Calculated properties

Formula	Space group	Case	Method	Calculated band gap [eV]
B3AlN4	P3m1	(11-20) surface, 4.0 Å film	HSE06@PBE	3.01
trigonal Zn₃S₂Se	P3m1	-	PBE0@PBE	3.45
monoclinic GeSi₅	P2₁/m	-	HSE06 hybrid DFT	1.15
NaSn2	Fmmm	-	DFT (PBEsol)	0.00